formula  space group  system  theory  volume [Å³/atom]
InAlN (63.3% In)  P63mc  statistically disordered mixed crystal  r²SCAN  13.5